First-principles data

Formula	System	Method	Remark	Result
a-Si2N2O surface with 1.7 NH2 nm⁻², 3.4 OH nm⁻² and 3.4 NH nm⁻²	reaction O-H* + SiH3Me → O-SiH2Me* + H2 (SiH3Me = methylsilane), A = 1.18 nm² per cell	HSE06-D3(BJ)//r2SCAN+rVV10	r2SCAN+rVV10 missed its lab check on barriers; its edge-sharing tetrahedra may be unusually reactive; one patch of a glass that a learned potential made; the slab has a lower form	activation barrier relative to the adsorbed state 1.38 eV; apparent activation energy relative to the separated reactants 0.91 eV
bare TiN(100) slab	reaction C4H9S* → C4H8 + SH* at a full inhibitor layer of butanethiol (bound by BuSH → C4H9S* + ½ H2; 5.6 per nm²), A = 1.78 nm² per cell	rev-vdW-DF2//r2SCAN+rVV10	r2SCAN+rVV10 missed its lab check on layers' densities and losses	E_a 2.57 eV; largest E_a from a path minimum 2.64 eV; ΔE_r (products adsorbed on the surface) 0.66 eV; reaction energy ΔE, products fully separated 0.98 eV; E_des of the gaseous product 0.32 eV
(2×1)-reconstructed Si(100) with each dimer capped by one NH2 and one H (NH2 groups all on the same side of the row)	reaction Si-H* + SiMe3(NMe2) → Si-NMe2* + SiHMe3 (SiMe3(NMe2) = (dimethylamino)trimethylsilane), A = 1.18 nm² per cell	HSE06-D3(BJ)//r2SCAN+rVV10	r2SCAN+rVV10 missed its lab check on barriers; a higher saddle may lie on the way; an unconfirmed saddle	activation barrier relative to the adsorbed state 1.45 eV; apparent activation energy relative to the separated reactants 0.84 eV
amorphous Ta2O5 surface bearing 4.7 OH groups per nm²	reaction O-H* + HfCl4 → O-HfCl3* + HCl, A = 1.27 nm² per cell	optB88-vdW//r2SCAN+rVV10	r2SCAN+rVV10 missed its lab check on barriers; a lower path may exist; one patch of a glass that a learned potential made; the slab has a lower form	activation barrier relative to the adsorbed state 0.76 eV; apparent activation energy relative to the separated reactants -1.33 eV
bare (0001) face of ruthenium	reaction triazole → C2H3N3* (with its ring open; triazole = 1,2,4-triazole), A = 1.01 nm² per cell	r2SCAN+rVV10	this method missed its lab check on barriers	activation barrier relative to the adsorbed state 0.56 eV; apparent activation energy relative to the separated reactants -1.07 eV
AlN(10-10) with each surface Al terminated by one F and each surface N by one H	etch step *NH + HBr(g) → Br (on 1 Al) + *NH-H (HBr splitting its H-Br bond), simulation cell of 0.93 nm²	rev-vdW-DF2//r2SCAN+rVV10	not checked against measurements	E_a (from the adsorbed state) 2.23 eV; E_TS (relative to separated reactants) 1.85 eV; energy barrier for the reverse reaction 0.15 eV; largest energy rise from any state to a later one on the reaction profile (overall barrier) 2.23 eV
(100)-oriented β-ZrF4 surface	ligand transfer F* + SiCl4 → Cl* + SiFCl3, which hands Cl to a top Zr atom (originally bonded to 6 F), surface area of 1.54 nm² per cell	rev-vdW-DF2//r2SCAN+rVV10	r2SCAN+rVV10 missed its lab check on barriers	E_a from the adsorbed state 0.90 eV; E_TS relative to the separated reactants 0.55 eV; E_TS − E_products(ads) 0.95 eV; overall energy barrier, desorption included (largest energy rise from any state to any later state) 0.90 eV
α-cristobalite SiO2(101) at a surface fluorine density of 4.9 nm⁻²	ligand transfer F* + AlCl(CH3)2 → Cl* + AlF(CH3)2, which hands Cl to a top Si atom (originally bonded to 3 O and 1 F), surface area of 1.63 nm² per cell	r2SCAN+rVV10	this method missed its lab check on barriers; a higher saddle may lie on the way; the saddle covers only part of the step	E_a from the adsorbed state 0.74 eV; E_TS relative to the separated reactants 0.14 eV; overall energy barrier, desorption included (largest energy rise from any state to any later state) 0.91 eV
vitreous TiO2	reaction Ti-O + H2 → Ti-H + H-O of one molecule with one Ti-O bond, bond with min. E_TS among those tested	r2SCAN on r2SCAN+rVV10 geometries	barely checked against measurements; a learned potential made the glass; probably about 0.2 eV too low, to judge by coupled cluster on molecules; the search is unsure in glasses with a metal; reducing the cations instead may be far more favourable; the attacked bond doesn't fully break; includes the molecule's move from another atom, where it may react more easily	energy barrier relative to the most stable pre-reaction complex at the bond 0.45 eV
Cu2O(100) surface bearing 5.6 bridging OH groups per nm², representing the native oxide of copper	reaction MoF6 → MoF5* + F*, A = 1.43 nm² per cell	HSE06-D3(BJ)//r2SCAN+rVV10	r2SCAN+rVV10 missed its lab check on barriers; a spin crossing wasn't calculated; a structure isn't fully relaxed; an electron probably moves on adsorption; its electronic state is in doubt; the adsorbed molecule is an ion	activation barrier relative to the adsorbed state 0.91 eV
bare C54-TiSi2(001)	reaction MoO2Br2 → MoO2* + Br* + Br* (in which further bonds part too), 1.57 nm² cell	optB88-vdW//r2SCAN+rVV10	r2SCAN+rVV10 missed its lab check on barriers; a lower path may exist; includes a rearrangement of the surface; its electronic state is in doubt; other bonds change too; the slab has a lower form	activation barrier relative to the adsorbed state 0.13 eV
Ir(111) with 1.0×10¹⁴ cm⁻² Br adsorbed on the terrace	etch step *IrBr + *Br → IrBr2(g) (the Ir is an adatom, and takes Br from the terrace), surface area of 1.02 nm² per cell	rev-vdW-DF2//r2SCAN+rVV10	not checked against measurements; the saddle may be that of another motion	E_a 0.27 eV; E_TS − E_products(ads) 0.10 eV
Si0.5Ge0.5 (001) 2x1, clean, fully strained to Si, in-plane strain −2.0%	reaction SiH2Cl2(g) → SiHCl2* + H* (dissociative adsorption) at the two atoms of one dimer (bare Si and bare Si), A = 2.36 nm² per surface cell	HSE06-D3(BJ)//r2SCAN+rVV10	r2SCAN+rVV10 missed its lab check on barriers; one random arrangement of the alloy	E_a from the adsorbed state 0.29 eV; TS energy vs. separated reactants -0.34 eV; activation energy for the back reaction 2.11 eV; maximum uphill energy along the reaction pathway, from any state to any later one 0.29 eV
Pt(111) with 0.9×10¹⁴ cm⁻² F adsorbed on the terrace	etch step *PtF4 + *F → PtF5(g) (the Pt is an adatom, and takes F from the terrace), surface area of 1.07 nm² per cell	r2SCAN+rVV10	not checked against measurements; its electronic state is in doubt	E_a from the initial state of the path 1.02 eV; E_TS − E_products(ads) 0.61 eV
Mo(110) with 3.6×10¹⁴ cm⁻² I adsorbed on the terrace	etch step *MoI2 + *I → MoI3(g) (the Mo is an adatom, and takes I from the terrace), surface area of 1.12 nm² per cell	rev-vdW-DF2//r2SCAN+rVV10	not checked against measurements; a higher saddle may lie on the way; another form of the site takes a further ligand with no barrier	E_a 0.24 eV; E_TS − E_products(ads) 0.25 eV
fluorinated β-Ga2O3(010), with 11.6 F per nm²	ligand transfer F* + HBr → Br* + HF, which hands Br to a top Ga atom (originally bonded to 3 F and 2 O), 1.37 nm² cell	rev-vdW-DF2//r2SCAN+rVV10	r2SCAN+rVV10 missed its lab check on barriers; the barrier may be largely the molecule's release from another site; the surface is metastable, as it has a lower form	E_a from the adsorbed state 0.12 eV; E_TS relative to the separated reactants -0.48 eV; E_TS − E_products(ads) 0.95 eV; overall energy barrier, desorption included (largest energy rise from any state to any later state) 0.84 eV
beta-Si3N4 (0001) with 6.0 OH and 6.0 NH groups per nm²	reaction O-H* + Mo(NtBu)2(NMe2)2 → O-Mo(NtBu)(NHtBu)(NMe2)2* (Mo(NtBu)2(NMe2)2 = bis(tert-butylimido)bis(dimethylamido)molybdenum), A = 1.50 nm² per cell	rev-vdW-DF2//r2SCAN+rVV10	r2SCAN+rVV10 missed its lab check on barriers; a lower path may exist; the slab has a lower form	activation barrier relative to the adsorbed state 0.57 eV; apparent activation energy relative to the separated reactants -0.41 eV
clean Si(001)-2×1, strained by −3.0% in its plane	reaction P (adatom) + Si (top layer) → P (top layer) + Si (adatom) (an adatom's exchange into the top layer), 2.22 nm² cell	r2SCAN+rVV10	not checked against measurements	E_a 1.12 eV; activation energy for the back reaction 0.69 eV
amorphous Al2O3 surface bearing 7.2 OH groups per nm²	reaction HfCp(OMe)3 → Hf(C5H5)(OMe)2* + OMe* (HfCp(OMe)3 = (cyclopentadienyl)trimethoxohafnium), A = 1.11 nm² per cell	r2SCAN+rVV10	this method missed its lab check on barriers; a lower path may exist; crowded by its periodic images; one patch of a glass that a learned potential made; the slab has a lower form	activation barrier relative to the adsorbed state 0.52 eV; apparent activation energy relative to the separated reactants -1.50 eV
hydroxylated HfO2 (monoclinic) (001), 7.6 bridging OH/nm^2	reaction O-H* + O-Hf(NEtMe)3* → (O)2Hf(NEtMe)2* + HNEtMe (later ligand exchange; following O-H* + Hf(NEtMe)4 → O-Hf(NEtMe)3* + HNEtMe; the grafted Hf is bonded to two O and one OH of the surface), A = 1.06 nm² per surface cell	rev-vdW-DF2//r2SCAN+rVV10	r2SCAN+rVV10 missed its lab check on barriers	E_a 0.41 eV; barrier for the back reaction of the adsorbed products 1.16 eV; overall activation energy, largest rise from any state to a later one, with desorption included 1.10 eV
Rh(111) at zero adsorbate coverage	etch step SF6(g) → 3 F (each on 1 Rh) + SF3 (near the surface, with no covalent bond to it), where the SF3 is held as a cation (SF6 breaking its S-F bond), surface area of 0.99 nm² per cell	rev-vdW-DF2//r2SCAN+rVV10	not checked against measurements; its electronic state is in doubt; r2SCAN+rVV10's magnetism here may be an artefact	E_a from the adsorbed state 0.28 eV; E_TS relative to the separated reactants 0.10 eV; energy barrier for the back reaction 1.89 eV; effective activation energy E_a,eff (largest uphill climb from any state to a later one) 0.28 eV
non-crystalline silicon oxycarbide containing 9 atom % C but no H (simulation cell Si42C10O64)	reaction Si-O + NH3 → Si-NH2 + H-O of one molecule with one Si-O bond, site selected as typical, Si–O distance 1.66 Å, first shell of 3 O and 1 C for the attacked Si and 2 Si for the leaving O, Si–O–Si = 129°	r2SCAN+rVV10	barely checked against measurements; the glass is a bond-switching model; other bonds change too; probably about 0.2 eV too low, to judge by coupled cluster on molecules; includes the molecule's move from another atom, where it may react more easily	energy barrier relative to the most stable pre-reaction complex at the bond 2.04 eV
bare (0001) face of cobalt	reaction MoOCl4 → MoCl4* + O*, A = 0.84 nm² per cell	RPBE//r2SCAN+rVV10	r2SCAN+rVV10 missed its lab check on barriers; other bonds change too; the adsorbed molecule has a nearly broken bond; the path was followed in a higher electronic state	activation barrier relative to the adsorbed state 0.54 eV
Cl-covered Ge(001)-2×1	reaction GeH4(g) + Cl* → H* + GeH3Cl(g) (exchange with a surface group; the two bonds swap partners) at a surface Sn atom next to Ge, 2.56 nm² cell	ωB97M-V//r2SCAN+rVV10 with a CCSD(T) cluster correction	not checked against measurements	E_a from the adsorbed state 1.49 eV; TS energy vs. separated reactants 1.27 eV; barrier for the back reaction of the adsorbed products 1.45 eV; overall activation energy, largest rise from any state to a later one, with desorption included 1.49 eV
H-covered GaP(001)-2×2	reaction InCH3(g) + H* → InH(CH3)* (insertion in a surface bond) at a surface P atom, a single H on every dimer, surface cell of 1.18 nm²	ωB97M-V//r2SCAN+rVV10	not checked against measurements	E_a from the adsorbed state 0.94 eV; TS energy vs. separated reactants 0.31 eV; activation energy for the back reaction 1.47 eV; maximum uphill energy along the reaction pathway, from any state to any later one 0.94 eV
amorphous WO3 with an OH density of 4.1 nm⁻², as a model of native W oxide	reaction O-H* + MoO2(acac)2 → O-MoO(OH)(acac)2* (MoO2(acac)2 = bis(acetylacetonato)dioxomolybdenum), A = 1.46 nm² per cell	r2SCAN+rVV10	this method missed its lab check on barriers; a lower path may exist; one patch of a glass that a learned potential made	activation barrier relative to the adsorbed state 0.75 eV; apparent activation energy relative to the separated reactants -0.75 eV
disordered RuO2/Ru(0001) with 3.8 OH nm⁻², a stand-in for ruthenium's native oxide	reaction BuPO3H2 → O2P(OH)Bu* + H* (by O-H scission; BuPO3H2 = butylphosphonic acid), A = 1.57 nm² per cell	r2SCAN+rVV10	this method missed its lab check on barriers; a lower path may exist; a lower, reacted state exists; a structure isn't fully relaxed; one patch of a glass that a learned potential made	activation barrier relative to the adsorbed state 0.31 eV
OH-functionalized 4H-SiC(0001) with one group on each top-layer Si atom	reaction O-H* + MoOCl4 → O-MoCl4(OH)*, A = 0.98 nm² per cell	HSE06-D3(BJ)//r2SCAN+rVV10	r2SCAN+rVV10 missed its lab check on barriers; a lower path may exist; an electron probably moves on adsorption; its electronic state is in doubt; on the hexagonally stacked one of this polytype's two terraces	activation barrier relative to the adsorbed state 1.39 eV
amorphous MoO3 with 4.1 OH/nm² (model of the native oxide on Mo)	reaction O-H* + Ru(C6H6)(chd) → O-Ru(chd)(C6H6·H)* (Ru(C6H6)(chd) = (benzene)(1,3-cyclohexadiene)ruthenium), A = 1.46 nm² per cell	r2SCAN+rVV10	this method missed its lab check on barriers; a lower path may exist; from a constrained structure, not a true saddle; its electronic state is in doubt; one patch of a glass that a learned potential made	activation barrier relative to the adsorbed state 2.34 eV; apparent activation energy relative to the separated reactants 0.49 eV
diamond(111), with one H on each top C atom	reaction C-H* + MoO2Cl2 → C-MoO2Cl* + HCl (ligand exchange on a hydrogen-ended surface), 0.88 nm² cell	rev-vdW-DF2//r2SCAN+rVV10	not checked against measurements	E_a from the adsorbed state 3.52 eV; TS energy vs. separated reactants 3.19 eV; barrier for the back reaction of the adsorbed products 1.77 eV; overall activation energy, largest rise from any state to a later one, with desorption included 3.52 eV
amorphous HfSiO4	reaction Hf-O + NH3 → Hf-NH2 + H-O of one molecule with one Hf-O bond, at one 1.97 Å bond picked for a low transition state and for a low product, with the attacked Hf bonded to 6 O, and the leaving O to 2 Hf at an angle of 107° to the bond	r2SCAN on r2SCAN+rVV10 geometries	barely checked against measurements; a learned potential made the glass; other bonds change too; probably about 0.2 eV too low, to judge by coupled cluster on molecules; the search is unsure in glasses with a metal; includes the molecule's move from another atom, where it may react more easily; the attacked bond doesn't fully break	energy barrier relative to the most stable pre-reaction complex at the bond 1.79 eV